DFT results

DFT (PBEsol) gives an orthorhombic V2AuS4(100) slab (Imm2, #44) (d_slab = 4.7 Å) a γ_surf of 1.12 J/m2. r2SCAN meta-GGA gives the (10-11) surface of RhCo4 (R-3m) (8.8 Å film) a work function of 4.58 eV. HSE06+D3(BJ) gives neutral V_S in orthorhombic LuSBr (Pmmn, #59) (supercell size: 24 atoms, reference: pure elements) (remark: doubtful: it includes the strain energy of another functional's geometry) a formation energy of 5.36 eV. r2SCAN meta-GGA predicts that a trigonal SrRu2O6(11-20) slab (P-31m, #162) (d_slab = 5.2 Å) has a conduction band minimum below the vacuum level of 4.86 eV.